Computed values

Within Boltzmann equation in PET-OMat, on a structure that the potential relaxed and DFT didn't, Ni8O9 [#166] (temperature: 300) is found to have a mean lattice thermal conductivity κ_L at 300 K (BTE, machine learning potential) of 18.36 W/m-K, a largest principal value of the lattice thermal conductivity tensor at 300 K (machine learning interatomic potential, phonon BTE) of 18.41 W/m-K, a min. principal κ_L (300 K, BTE, MLIP) of 18.27 W/m-K, a max-to-min anisotropy ratio of the phonon thermal conductivity at 300 K from BTE calculations with a machine-learned force field of 1.01, a directionally averaged lattice thermal conductivity κ_L of the isotopically pure crystal at 300 K from the phonon BTE with an ML potential of 18.81 W/m-K and a mode-averaged relative phonon linewidth ⟨Γ/ω⟩ (MLFF + BTE, 300 K) of 2.02 %.
In3GaPa12N24 [#8] was studied in DFT (r2SCAN), where its shear modulus μ equals 80 GPa and its Young's modulus E equals 210 GPa.
Zn4Sb2Te3 [#81] was studied in r2SCAN+rVV10, where its total magnetic moment per atom equals 0.0 μB per atom.
Within r2SCAN+rVV10, CaGd2ThAs4 [P2/c] is found to have a theoretical density of 7.03 g/cm3, a cohesive energy of 5.35 eV/atom and a density of states at the Fermi level of 0.008 per eV per atom.